Calculated properties

Task: estimate the LAK result for half-Heusler PdMgSb (relaxed using the r2SCAN functional).
Answer: ρλ at constant λ 11.4 ×10⁻¹⁶ Ω m²

Q: What does HSE06 give for WBe12 (I4/mmm) (r2SCAN structure)?
A: The ρλ along the a axis at constant λ is 30.0 ×10⁻¹⁶ Ω m², the ρ₀λ product along c (constant mean free path approximation) is 18.1 ×10⁻¹⁶ Ω m² and the ρ_0λ from the directionally averaged conductivity in the constant-mean-free-path approximation is 24.6 ×10⁻¹⁶ Ω m².

Task: estimate the HSE06 result for SnNiSc (P-62m, no. 189) (relaxed using the r2SCAN functional).
Answer: ρλ along the a axis at constant λ 183 ×10⁻¹⁶ Ω m², ρ₀λ product along c (constant mean free path approximation) 10.1 ×10⁻¹⁶ Ω m² and ρ_0λ from the directionally averaged conductivity in the constant-mean-free-path approximation 27.2 ×10⁻¹⁶ Ω m²

Q: What does PBEsol give for RhSr2 (Fm-3m, no. 225) (relaxed using the r2SCAN functional) (remark: the lattice has imaginary phonons at 295 K in one or more functionals)?
A: The ρλ at constant λ is 16.8 ×10⁻¹⁶ Ω m².

Task: estimate the PBEsol result for Sn2PdLa (Cmcm, no. 63) (r²SCAN geometry, a < c < b setting).
Answer: ρλ along the a axis at constant λ 16.4 ×10⁻¹⁶ Ω m², ρ₀λ product along b (constant mean free path approximation) 30.9 ×10⁻¹⁶ Ω m², ρ₀λ product along c (constant mean free path approximation) 15.0 ×10⁻¹⁶ Ω m² and ρ_0λ from the directionally averaged conductivity in the constant-mean-free-path approximation 18.8 ×10⁻¹⁶ Ω m²

Q: What does r2SCAN+SOC give for Pt2MgCa2 (Immm, no. 71) (remark: not checked against measurements)?
A: The ρλ along the a axis at constant λ is 13.9 ×10⁻¹⁶ Ω m², the ρ₀λ product along b (constant mean free path approximation) is 14.0 ×10⁻¹⁶ Ω m², the ρ₀λ product along c (constant mean free path approximation) is 21.2 ×10⁻¹⁶ Ω m² and the (ρ₀λ)_avg, average over transport directions, constant mean free path is 15.7 ×10⁻¹⁶ Ω m².

Q: What does RPBE give for B2 ReTi (remark: not checked against measurements)?
A: The ρλ at constant λ is 6.41 ×10⁻¹⁶ Ω m².

Task: estimate the LAK result for AuCsCl3 (Pm-3m, no. 221) (relaxed using the r2SCAN functional) (remark: without dispersion, so weakly bound layers or chains may lie too far apart).
Answer: ρλ at constant λ 30.7 ×10⁻¹⁶ Ω m²

Task: estimate the r2SCAN+SOC result for CdAuCa (Pnma, no. 62) (r²SCAN meta-GGA geometry, axes labelled c, a, b from longest to shortest).
Answer: ρλ along the a axis at constant λ 21.4 ×10⁻¹⁶ Ω m², ρ₀λ product along b (constant mean free path approximation) 14.6 ×10⁻¹⁶ Ω m², ρ₀λ product along c (constant mean free path approximation) 20.6 ×10⁻¹⁶ Ω m² and ρ_0λ from the directionally averaged conductivity in the constant-mean-free-path approximation 18.3 ×10⁻¹⁶ Ω m²

Task: estimate the LAK result for SnMo6Se8 (R-3) (r2SCAN structure).
Answer: ρλ along the a axis at constant λ 73.0 ×10⁻¹⁶ Ω m², ρ₀λ product along c (constant mean free path approximation) 46.5 ×10⁻¹⁶ Ω m² and ρ_0λ from the directionally averaged conductivity in the constant-mean-free-path approximation 61.3 ×10⁻¹⁶ Ω m²

Task: estimate the LAK result for RhYGe (Pnma, no. 62) (r²SCAN meta-GGA geometry, axes labelled c, a, b from longest to shortest).
Answer: ρλ along the a axis at constant λ 30.0 ×10⁻¹⁶ Ω m², ρ₀λ product along b (constant mean free path approximation) 17.0 ×10⁻¹⁶ Ω m², ρ₀λ product along c (constant mean free path approximation) 27.4 ×10⁻¹⁶ Ω m² and ρ_0λ from the directionally averaged conductivity in the constant-mean-free-path approximation 23.3 ×10⁻¹⁶ Ω m²

Task: estimate the PBEsol result for In4PdSr (Cmcm, no. 63) (r²SCAN geometry, a < c < b setting).
Answer: ρλ along the a axis at constant λ 12.8 ×10⁻¹⁶ Ω m², ρ₀λ product along b (constant mean free path approximation) 21.4 ×10⁻¹⁶ Ω m², ρ₀λ product along c (constant mean free path approximation) 18.0 ×10⁻¹⁶ Ω m² and ρ_0λ from the directionally averaged conductivity in the constant-mean-free-path approximation 16.6 ×10⁻¹⁶ Ω m²

Task: estimate the r²SCAN result for Nb4KO6 (P4/mmm, no. 123) (relaxed using the r2SCAN functional).
Answer: ρλ along the a axis at constant λ 20.1 ×10⁻¹⁶ Ω m², ρ₀λ product along c (constant mean free path approximation) 19.6 ×10⁻¹⁶ Ω m² and ρ_0λ from the directionally averaged conductivity in the constant-mean-free-path approximation 20.0 ×10⁻¹⁶ Ω m²

Q: What does PBEsol give for NbAu2 (P6/mmm) (remark: not checked against measurements; the phonons aren't converged; the lattice has imaginary phonons at 295 K in one or more functionals)?
A: The ρλ along the a axis at constant λ is 28.5 ×10⁻¹⁶ Ω m², the ρ₀λ product along c (constant mean free path approximation) is 8.93 ×10⁻¹⁶ Ω m² and the (ρ₀λ)_avg, average over transport directions, constant mean free path is 16.5 ×10⁻¹⁶ Ω m².

Q: What does r²SCAN give for AlBaGe (P-6m2, no. 187) (relaxed using the r2SCAN functional) (remark: the lattice has imaginary phonons at 295 K in one or more functionals)?
A: The ρλ along the a axis at constant λ is 18.2 ×10⁻¹⁶ Ω m², the ρ₀λ product along c (constant mean free path approximation) is 42.3 ×10⁻¹⁶ Ω m² and the ρ_0λ from the directionally averaged conductivity in the constant-mean-free-path approximation is 22.5 ×10⁻¹⁶ Ω m².

Task: estimate the r²SCAN result for PdH (Fm-3m) (r2SCAN structure) (remark: the lattice has imaginary phonons at 295 K in one or more functionals).
Answer: ρλ at constant λ 8.95 ×10⁻¹⁶ Ω m²

Task: estimate the RPBE result for α-Ca (remark: not checked against measurements).
Answer: ρλ at constant λ 12.5 ×10⁻¹⁶ Ω m²

Task: estimate the PBEsol result for Zn3La2Ge6 (Cmcm, no. 63) (r2SCAN-optimized geometry with lattice parameters c < a < b).
Answer: ρλ along the a axis at constant λ 25.0 ×10⁻¹⁶ Ω m², ρ₀λ product along b (constant mean free path approximation) 78.3 ×10⁻¹⁶ Ω m², ρ₀λ product along c (constant mean free path approximation) 24.5 ×10⁻¹⁶ Ω m² and ρ_0λ from the directionally averaged conductivity in the constant-mean-free-path approximation 32.1 ×10⁻¹⁶ Ω m²

Task: estimate the LAK result for Hg (R-3m, no. 166) (relaxed using the r2SCAN functional) (remark: the lattice has imaginary phonons at 295 K in one or more functionals).
Answer: ρλ along the a axis at constant λ 15.7 ×10⁻¹⁶ Ω m², ρ₀λ product along c (constant mean free path approximation) 11.3 ×10⁻¹⁶ Ω m² and ρ_0λ from the directionally averaged conductivity in the constant-mean-free-path approximation 13.9 ×10⁻¹⁶ Ω m²

Q: What does r2SCAN+SOC give for Ti2Ag (I4/mmm) (r2SCAN structure)?
A: The ρλ along the a axis at constant λ is 17.8 ×10⁻¹⁶ Ω m², the ρ₀λ product along c (constant mean free path approximation) is 10.8 ×10⁻¹⁶ Ω m² and the ρ_0λ from the directionally averaged conductivity in the constant-mean-free-path approximation is 14.6 ×10⁻¹⁶ Ω m².

Task: estimate the r²SCAN result for beta-AlLi (remark: not checked against measurements).
Answer: ρλ at constant λ 42.1 ×10⁻¹⁶ Ω m²

Task: estimate the PBEsol result for LaRh2B2C (I4/mmm) (r2SCAN structure).
Answer: ρλ along the a axis at constant λ 12.2 ×10⁻¹⁶ Ω m², ρ₀λ product along c (constant mean free path approximation) 18.1 ×10⁻¹⁶ Ω m² and ρ_0λ from the directionally averaged conductivity in the constant-mean-free-path approximation 13.7 ×10⁻¹⁶ Ω m²

Task: estimate the r²SCAN result for Ni2Lu3Ge3 (Cmcm, no. 63) (r2SCAN-optimized geometry with lattice parameters a < b < c).
Answer: ρλ along the a axis at constant λ 21.2 ×10⁻¹⁶ Ω m², ρ₀λ product along b (constant mean free path approximation) 30.4 ×10⁻¹⁶ Ω m², ρ₀λ product along c (constant mean free path approximation) 43.8 ×10⁻¹⁶ Ω m² and ρ_0λ from the directionally averaged conductivity in the constant-mean-free-path approximation 29.1 ×10⁻¹⁶ Ω m²

Q: What does r²SCAN give for In11Ni6La5 (Cmmm, no. 65) (r2SCAN-optimized geometry with lattice parameters c < a < b)?
A: The ρλ along the a axis at constant λ is 76.4 ×10⁻¹⁶ Ω m², the ρ₀λ product along b (constant mean free path approximation) is 83.5 ×10⁻¹⁶ Ω m², the ρ₀λ product along c (constant mean free path approximation) is 22.5 ×10⁻¹⁶ Ω m² and the ρ_0λ from the directionally averaged conductivity in the constant-mean-free-path approximation is 43.1 ×10⁻¹⁶ Ω m².

Q: What does PBEsol give for Ca2Au2Pb (P4/mbm) (r2SCAN structure)?
A: The ρλ along the a axis at constant λ is 19.1 ×10⁻¹⁶ Ω m², the ρ₀λ product along c (constant mean free path approximation) is 12.1 ×10⁻¹⁶ Ω m² and the ρ_0λ from the directionally averaged conductivity in the constant-mean-free-path approximation is 16.0 ×10⁻¹⁶ Ω m².

Task: estimate the r²SCAN result for Al2Mg (I41/amd, no. 141) (relaxed using the r2SCAN functional).
Answer: ρλ along the a axis at constant λ 7.28 ×10⁻¹⁶ Ω m², ρ₀λ product along c (constant mean free path approximation) 8.37 ×10⁻¹⁶ Ω m² and ρ_0λ from the directionally averaged conductivity in the constant-mean-free-path approximation 7.61 ×10⁻¹⁶ Ω m²

Q: What does r²SCAN give for Os3ScB4 (Cmcm, no. 63) (r²SCAN geometry, a < c < b setting)?
A: The ρλ along the a axis at constant λ is 20.6 ×10⁻¹⁶ Ω m², the ρ₀λ product along b (constant mean free path approximation) is 333 ×10⁻¹⁶ Ω m², the ρ₀λ product along c (constant mean free path approximation) is 17.5 ×10⁻¹⁶ Ω m² and the ρ_0λ from the directionally averaged conductivity in the constant-mean-free-path approximation is 27.6 ×10⁻¹⁶ Ω m².

Q: What does LAK give for In2IrBa (Cmcm, no. 63) (r²SCAN geometry, a < c < b setting)?
A: The ρλ along the a axis at constant λ is 16.8 ×10⁻¹⁶ Ω m², the ρ₀λ product along b (constant mean free path approximation) is 38.6 ×10⁻¹⁶ Ω m², the ρ₀λ product along c (constant mean free path approximation) is 18.6 ×10⁻¹⁶ Ω m² and the ρ_0λ from the directionally averaged conductivity in the constant-mean-free-path approximation is 21.5 ×10⁻¹⁶ Ω m².

Q: What does r2SCAN+SOC give for Au3In2 (P-3m1) (r2SCAN structure) (remark: the lattice has imaginary phonons at 295 K in one or more functionals)?
A: The ρλ along the a axis at constant λ is 12.2 ×10⁻¹⁶ Ω m², the ρ₀λ product along c (constant mean free path approximation) is 16.5 ×10⁻¹⁶ Ω m² and the ρ_0λ from the directionally averaged conductivity in the constant-mean-free-path approximation is 13.3 ×10⁻¹⁶ Ω m².

Q: What does HSE06 give for ullmannite-type PdSbTe (relaxed using the r2SCAN functional)?
A: The ρλ at constant λ is 20.6 ×10⁻¹⁶ Ω m².

Task: estimate the r2SCAN+SOC result for CaNiGa2 (Cmcm) (r2SCAN structure, axes a < c < b).
Answer: ρλ along the a axis at constant λ 12.0 ×10⁻¹⁶ Ω m², ρ₀λ product along b (constant mean free path approximation) 18.9 ×10⁻¹⁶ Ω m², ρ₀λ product along c (constant mean free path approximation) 10.2 ×10⁻¹⁶ Ω m² and ρ_0λ from the directionally averaged conductivity in the constant-mean-free-path approximation 12.8 ×10⁻¹⁶ Ω m²

Q: What does PBEsol give for TlTi2C (P63/mmc, no. 194) (relaxed using the r2SCAN functional)?
A: The ρλ along the a axis at constant λ is 15.2 ×10⁻¹⁶ Ω m², the ρ₀λ product along c (constant mean free path approximation) is 67.8 ×10⁻¹⁶ Ω m² and the ρ_0λ from the directionally averaged conductivity in the constant-mean-free-path approximation is 20.5 ×10⁻¹⁶ Ω m².